Simulation summary

OH-terminated α-cristobalite SiO2(101) with 4.9 single Si-OH groups per nm², band of the Si-O stretch of OH bonded to Ru and Si (one mode per cell) at the reacting site after the step O-Ru(EtCp)* + N2H4 → O-Ru(NHNH2)* + EtCpH (earlier: Ru(EtCp)(dmpd) binds at O-H and loses dmpd as Hdmpd; dmpd = 2,4-dimethylpentadienyl), 1.6 nm² surface cell by rev-vdW-DF2 (remark: the product may have lower forms) → mean length of the stretching bonds 1.677 Å
otherwise H-covered Si(001)-2×1, band of the Si-Cl stretch of Cl bonded to Si (one mode per cell) at the reacting site before the step Cl* + H* → HCl(g) (with both atoms from the first of two neighbouring top atoms that aren't dimerised (SiH-Cl and SiH-H); each site atom also has an outer H), 2.4 nm² cell by r2SCAN+rVV10 → mean length of the stretching bonds 2.072 Å, Cartesian force constant between the bond's two atoms (along the bond) 13.7 eV/Å²